DFT results

Compound & Space group & Theory & Mean density of states in a window of roughly ±0.4 eV centred on E$_F$ [states/eV per atom] \\
\hline
InCaSrN & Cmcm & PBEsol & 0.365 \\